transition-state theory on rev-vdW-DF2//r²SCAN+rVV10 predicts that the reaction HfCl4 → HfCl3* + Cl* at a full inhibitor layer of imidazole (bound by imidazole → C3H3N2* + ½ H2; 6.1 per nm²), less one molecule per cell, on bare W(110) (1.48 nm² cell, gas at 10 Pa) (remark: not checked against measurements; an unconfirmed saddle; the inhibitors move aside, over an unknown barrier; the product can fall back, so it assumes a further step that takes 1 s; with estimated vibrations) has a log₁₀ of the net reaction rate per surface site (s⁻¹) at 150 °C, side reactions ignored of -0.4, a log₁₀ of the net reaction rate per surface site (s⁻¹) at 250 °C, side reactions ignored of -3.0 and a log₁₀ of the net reaction rate per surface site (s⁻¹) at 350 °C, side reactions ignored of -4.8.
transition-state theory on rev-vdW-DF2//r²SCAN+rVV10 predicts that the reaction C12H28NSi* → CH2* + C11H26NSi* at a full inhibitor layer of (dimethylamino)dimethyl(octyl)silane (bound by SiMe2(nOct)(NMe2) → SiC12H28N* + ½ H2; 1.3 per nm²) on pristine Cu(111) (lateral cell area: 1.48 nm²) (remark: r2SCAN+rVV10 missed its lab check on layers' densities and losses; counts from a higher form of the layer; faster ways of decomposing weren't searched; no saddle was found; the product can fall back, so it assumes a further step that takes 1 s; the products may lie far above their lowest places; with estimated vibrations) has a log₁₀ of the net reaction rate per surface site (s⁻¹) at 150 °C, side reactions ignored of -16.9, a log₁₀ of the net reaction rate per surface site (s⁻¹) at 250 °C, side reactions ignored of -13.7, a log₁₀ of the net reaction rate per surface site (s⁻¹) at 350 °C, side reactions ignored of -11.5 and a log₁₀ of the net reaction rate per surface site (s⁻¹) at 450 °C, side reactions ignored of -9.9.
transition-state theory on rev-vdW-DF2//r²SCAN+rVV10 gives the reaction Hf(NMe2)4 → HfC8H24N4(H)* (in which the surface's O-H bond parts, with what it took from the surface in brackets; Hf(NMe2)4 = tetrakis(dimethylamido)hafnium) at a full inhibitor layer of p-toluidine (bound by toluidine + OH* → C7H8N* + H2O; 4.2 per nm²), less one molecule per cell, on amorphous HfO2 film surface with an areal OH density of 6.7/nm² (1.19 nm² slab cell, gas phase at 10 Pa) (remark: not checked against measurements; one patch of a glass that a learned potential made; the product can fall back, so it assumes a further step that takes 1 s; with estimated vibrations) a log₁₀ of the net reaction rate per surface site (s⁻¹) at 150 °C, side reactions ignored of -14.5, a log₁₀ of the net reaction rate per surface site (s⁻¹) at 250 °C, side reactions ignored of -15.7 and a log₁₀ of the net reaction rate per surface site (s⁻¹) at 350 °C, side reactions ignored of -16.5.
transition-state theory on optB88-vdW//r²SCAN+rVV10 gives the reaction [C6H5N]H* + Ru(EtCp)2 → [C6H5N]Ru(EtCp)* + EtCpH (Ru(EtCp)2 = bis(ethylcyclopentadienyl)ruthenium) at a full inhibitor layer of aniline (bound by aniline → C6H6N* + ½ H2; 3.3 per nm²) on pristine Ru(10-10) (0.92 nm² slab cell, gas phase at 10 Pa) (remark: not checked against measurements; a spectator ligand has slipped on or left its metal; an unconfirmed saddle; crowded by its periodic images; its electronic state is in doubt; r2SCAN+rVV10's magnetism here may be an artefact; the separated products may be too high; with estimated vibrations) a log₁₀ of the net reaction rate per surface site (s⁻¹) at 150 °C, side reactions ignored of -22.6, a log₁₀ of the net reaction rate per surface site (s⁻¹) at 250 °C, side reactions ignored of -18.3 and a log₁₀ of the net reaction rate per surface site (s⁻¹) at 350 °C, side reactions ignored of -15.4.
transition-state theory on optB88-vdW//r²SCAN+rVV10 gives the reaction Mo(CO)6 → Mo(CO)5* + CO* at a full inhibitor layer of trimethylamine (bound by NMe3 → C3H8N* + ½ H2; 3.3 per nm²) on pristine Mo(110) (1.54 nm² slab cell, gas phase at 10 Pa) (remark: not checked against measurements; from a constrained structure, not a true saddle; the rate leaves out the wait in a deeper state, so may be far too fast; the top may be a constrained point on the way into the layer; the top may be too high; with estimated vibrations) a log₁₀ of the net reaction rate per surface site (s⁻¹) at 150 °C, side reactions ignored of -0.4, a log₁₀ of the net reaction rate per surface site (s⁻¹) at 250 °C, side reactions ignored of -1.0 and a log₁₀ of the net reaction rate per surface site (s⁻¹) at 350 °C, side reactions ignored of -1.3.
transition-state theory on ωB97M-V//r²SCAN+rVV10 predicts that the reaction Mo(CO)6 → Mo(CO)5* + CO on α-cristobalite SiO2(101) with 4.9 OCH3 per nm² (1.63 nm² cell, gas at 10 Pa) (remark: r2SCAN+rVV10 missed its lab check on sticking probabilities; a lower, reacted state exists) has a log₁₀ of the net reaction rate per surface site (s⁻¹) at 150 °C, side reactions ignored of -9.7, a log₁₀ of the net reaction rate per surface site (s⁻¹) at 250 °C, side reactions ignored of -7.9, a log₁₀ of the net reaction rate per surface site (s⁻¹) at 350 °C, side reactions ignored of -6.7 and a log₁₀ of the net reaction rate per surface site (s⁻¹) at 450 °C, side reactions ignored of -5.7.
transition-state theory on rev-vdW-DF2//r²SCAN+rVV10 predicts that the reaction Ru(tmm)(CO)3 → Ru(tmm)(CO)2* + CO* (Ru(tmm)(CO)3 = tricarbonyl(trimethylenemethane)ruthenium) at a full inhibitor layer of phenylphosphonic acid (bound by PhPO3H2 → PC6H6O3* + ½ H2; 4.5 per nm²) on bare TiN(100) (1.78 nm² cell, gas at 10 Pa) (remark: not checked against measurements; from a constrained structure, not a true saddle; its electronic state is in doubt; the final products' energy is unknown; with estimated vibrations) has a log₁₀ of the net reaction rate per surface site (s⁻¹) at 150 °C, side reactions ignored of -53.4, a log₁₀ of the net reaction rate per surface site (s⁻¹) at 250 °C, side reactions ignored of -43.6 and a log₁₀ of the net reaction rate per surface site (s⁻¹) at 350 °C, side reactions ignored of -37.0.
transition-state theory on r²SCAN+rVV10 gives the reaction O-[C3H9Si]* + MoO2(acac)2 → O-MoO(acac)2(O[C3H9Si])* (MoO2(acac)2 = bis(acetylacetonato)dioxomolybdenum) at a full inhibitor layer of (dimethylamino)trimethylsilane (bound by SiMe3(NMe2) + H* → SiC3H9* + C2H7N; 2.7 per nm²) on amorphous Al2O3 film surface with an areal OH density of 7.2/nm² (1.11 nm² slab cell, gas phase at 10 Pa) (remark: not checked against measurements; one patch of a glass that a learned potential made; the product can fall back, so it assumes a further step that takes 1 s; the slab has a lower form; with estimated vibrations) a log₁₀ of the net reaction rate per surface site (s⁻¹) at 150 °C, side reactions ignored of -19.9, a log₁₀ of the net reaction rate per surface site (s⁻¹) at 250 °C, side reactions ignored of -19.4 and a log₁₀ of the net reaction rate per surface site (s⁻¹) at 350 °C, side reactions ignored of -19.1.